Simulation summary

[PBEsol] InGa3AsSb3 (Cm), neutral In vacancy, 32-atom cell: density of states within about 0.4 eV of the Fermi level = 0.407 states/eV per atom
[HSE06] orthorhombic O8Ti3W (Pmm2), V_O× (site 4 of 6), simulation box of 24 atoms: net spin moment of the cell = 0.000 μB, largest spin moment on one atom = 0.072 μB
[MS-PBEl] scandium tribromide (ScBr3), Se_Br in a sheet, dopant: Se, 16.7%: net spin moment of the cell = 1 μB, largest spin moment on one atom = 0.523 μB
[HISS+SOC] monoclinic AtCdCl (C2) (remark: doubtful): hole mass (harmonic mean over directions) = 0.721 m_e
[LDA] Al3Ga2IrSc3, (10-10) surface slab, about 12 Å thick, orientation given in the ordered crystal's axes, with silicon in place of the outermost gallium: density of states within about 0.2 eV of the Fermi level = 0.513 states/eV per atom
[r²SCAN-L] triclinic BiSe4Te (P-1): density of states within about 0.2 eV of the Fermi level = 0.582 states/eV per atom
[LDA] tetragonal Cd3Ga4InZn4 (I4mm) (remark: doubtful: it includes the strain energy of another functional's geometry): energy of mixing from ZnInGa and ZnCdGa in the P4/nmm structure = 0.485 meV/atom
[r²SCAN] orthorhombic CaCuIn2 (Cmcm), (010) surface plane, 16.0 Å thick film: surface energy = 0.67 J/m2